compound  system  theory  remark  result
otherwise Br-covered Si(001)-2×1  reaction SiH3CH3(g) → SiH2CH3* + H* (dissociative adsorption) at the two atoms of one dimer (bare Si and bare Si), 2.36 nm² cell  transition-state theory on r2SCAN+rVV10  this method missed its lab check on barriers  log10 of the rate in s⁻¹ per unoccupied site for gas-phase reactant at 1 Torr crossing the barrier at 400 °C 4.6; log10 of the rate in s⁻¹ per unoccupied site for gas-phase reactant at 1 Torr crossing the barrier at 600 °C 3.9; log10 of the rate in s⁻¹ per unoccupied site for gas-phase reactant at 1 Torr crossing the barrier at 800 °C 3.6; log10 of the rate in s⁻¹ per unoccupied site for gas-phase reactant at 1 Torr crossing the barrier at 1000 °C 3.3; common logarithm of the rate constant in s⁻¹ for the adsorbed reactant to cross the barrier at 400 °C 10.6; common logarithm of the rate constant in s⁻¹ for the adsorbed reactant to cross the barrier at 600 °C 11.1
amorphous SiO2 with an OH coverage of 4.1 nm⁻²  etch step (*O)3SiF + HF(g) → (*O)2SiF2 + *OH (HF breaking the Si-O back bond, with a neighbouring group of the surface as the proton's relay), initial Si site coordination: 1 F at 1.58 Å + 3 O at 1.60/1.61/1.63 Å, A_cell = 1.45 nm²  transition-state theory on ωB97M-V//r2SCAN+rVV10 with a CCSD(T) cluster correction  r2SCAN+rVV10 missed its lab check on barriers; one patch of a glass that a learned potential made; one site of one small amorphous model; the reference surface relaxed to a lower form; the surface is metastable, as it has a lower form  base-10 logarithm of the forward rate per unoccupied site in s⁻¹, from the gas at 1 Torr, 25 °C -6.3; base-10 logarithm of the forward rate per unoccupied site in s⁻¹, from the gas at 1 Torr, 250 °C -2.8; base-10 logarithm of the forward rate per unoccupied site in s⁻¹, from the gas at 1 Torr, 600 °C -0.8; lg(k/s⁻¹) at 25 °C, reactant already adsorbed -3.8; lg(k/s⁻¹) at 250 °C, reactant already adsorbed 3.0; lg(k/s⁻¹) at 600 °C, reactant already adsorbed 6.7